Simulation summary

Calculations on AlAgCo$_2$ (P3m1, No. 156) with SevenNet-l3i5 (machine-learned potential) yield a G$_H$ of 38.56 GPa, an E$_{VRH}$ of 108.0 GPa, a c$_{11}$ of 214.4 GPa, a c$_{12}$ of 143.3 GPa, a c$_{13}$ of 157.9 GPa and a c$_{33}$ of 298.5 GPa. Calculations on In2WO6 (P-31m) with GGA-PBEsol yield a G$_H$ of 96.01 GPa, an E$_{VRH}$ of 248.7 GPa, a c$_{11}$ of 329.9 GPa, a c$_{12}$ of 149.8 GPa, a c$_{13}$ of 147.9 GPa and a c$_{33}$ of 277.0 GPa. Calculations on K2MgGeSe4 (I-42m) with SevenNet-0 (machine-learned potential) yield a G$_H$ of 7.06 GPa, an E$_{VRH}$ of 18.68 GPa, a c$_{11}$ of 26.53 GPa, a c$_{12}$ of 10.46 GPa, a c$_{13}$ of 8.30 GPa and a c$_{33}$ of 57.12 GPa. Calculations on Pb$_3$SnTe$_4$ (Pm$\bar{3}$m, No. 221) with PET-OMAD-S (machine-learned potential) yield a G$_H$ of 20.96 GPa, an E$_{VRH}$ of 54.24 GPa, a highest Γ-point phonon frequency of the simulation cell of 78.87 cm^-1, a PbTe–SnTe mixing energy (Fm$\bar{3}$m endmembers as reference) of 3.310 meV per atom, a Hill-averaged Poisson ratio of 0.294 and a speed of sound (longitudinal, polycrystalline) of 3.017 km/s.